First-principles data

[DFT (r2SCAN)] CrRu6Ga5 in Immm: Curie transition temperature = 90 K, MFA critical temperature Tc = 112 K, Weiss temperature θW = 112 K, magnon bandwidth = 39 meV
[DFT (r2SCAN)] TiW in Fd-3m: Curie transition temperature = 166 K
[DFT (r2SCAN)] SrNi2Cu in R-3m: Curie transition temperature = 33 K, MFA critical temperature Tc = 66 K, Weiss temperature θW = 66 K, magnon bandwidth = 296 meV
[DFT (r2SCAN)] Mo5CrSi2 in P-4m2: Curie transition temperature = 135 K
[r2SCAN+U] europium(II) carbonate in Pnma: Curie transition temperature = 3.0 K, MFA critical temperature Tc = 4.1 K, Weiss temperature θW = 4.1 K, magnon bandwidth = 0.49 meV, spin wave stiffness parameter Dsw = 0.92 meV Å², magnetic exchange stiffness (Aex) = 0.04 pJ/m
[r2SCAN+U] EuTiF6 in Fm-3m: Curie transition temperature = 8.9 K, MFA critical temperature Tc = 11 K, Weiss temperature θW = 11 K, magnon bandwidth = 0.95 meV, spin wave stiffness parameter Dsw = 5.7 meV Å²
[DFT (r2SCAN)] Sr2FeO4 in I4/mmm: Curie transition temperature = 239 K, MFA critical temperature Tc = 926 K, Weiss temperature θW = 926 K
[DFT (r2SCAN)] pyrite-type iridium oxide: Curie transition temperature = 112 K, spin wave stiffness parameter Dsw = 80 meV Å², magnetic exchange stiffness (Aex) = 0.70 pJ/m
[r2SCAN+U+rVV10] HgMnBr4 in R-3m: Curie transition temperature = 2.7 K
[DFT (r2SCAN)] Cs3LiCd2F9 in P-3m1: Curie transition temperature = 84 K
[DFT (r2SCAN)] Y2PtSi2 in C2/m: Curie transition temperature = 130 K
[DFT (r2SCAN)] K3LiOs2O9 in P6_3/mmc: Curie transition temperature = 172 K, spin wave stiffness parameter Dsw = 278 meV Å², magnetic exchange stiffness (Aex) = 1.1 pJ/m
[DFT (r2SCAN)] TiNi4P2 in P42/mnm: Curie transition temperature = 40 K, MFA critical temperature Tc = 50 K, Weiss temperature θW = 50 K
[DFT (r2SCAN)] Tl2CrCl6 in Fm-3m: Curie transition temperature = 227 K, spin wave stiffness parameter Dsw = 650 meV Å², magnetic exchange stiffness (Aex) = 2.4 pJ/m
[DFT (r2SCAN)] Fr3Be2F8 in R-3m: Curie transition temperature = 39 K, magnon bandwidth = 550 meV, spin wave stiffness parameter Dsw = 365 meV Å², magnetic exchange stiffness (Aex) = 0.58 pJ/m
[DFT (r2SCAN)] Nb6VCr in I4/mmm: Curie transition temperature = 134 K, MFA critical temperature Tc = 174 K, Weiss temperature θW = 71 K, magnon bandwidth = 118 meV
[DFT (r2SCAN)] Zr3CoCu2 in Cmmm: Curie transition temperature = 433 K, magnon bandwidth = 278 meV
[DFT (r2SCAN)] Sr4Fe3InO12 in Im-3m: Curie transition temperature = 435 K, MFA critical temperature Tc = 739 K, Weiss temperature θW = 739 K
[DFT (r2SCAN)] Ba2YMnO6 in Fm-3m: Curie transition temperature = 56 K, MFA critical temperature Tc = 61 K, Weiss temperature θW = 61 K, magnon bandwidth = 9.6 meV
[DFT (r2SCAN)] TlAg2MnCl6 in P1: Curie transition temperature = 70 K, MFA critical temperature Tc = 79 K, Weiss temperature θW = 79 K, magnon bandwidth = 13 meV
[DFT (r2SCAN)] Rb3Na2HgF9 in P-3m1: Curie transition temperature = 36 K, MFA critical temperature Tc = 43 K, Weiss temperature θW = 43 K, magnon bandwidth = 14 meV, spin wave stiffness parameter Dsw = 125 meV Å², magnetic exchange stiffness (Aex) = 0.40 pJ/m
[DFT (r2SCAN)] Ni3RhS6 in R3: Curie transition temperature = 224 K, MFA critical temperature Tc = 356 K, Weiss temperature θW = 310 K
[DFT (r2SCAN)] Hf2VPt in P4/mmm: Curie transition temperature = 48 K, MFA critical temperature Tc = 66 K, Weiss temperature θW = 66 K, magnon bandwidth = 44 meV
[DFT (r2SCAN)] Mn2RhO6 in P-31m: Curie transition temperature = 77 K, MFA critical temperature Tc = 147 K, Weiss temperature θW = -15 K, magnon bandwidth = 139 meV, spin wave stiffness parameter Dsw = 28 meV Å², magnetic exchange stiffness (Aex) = 0.58 pJ/m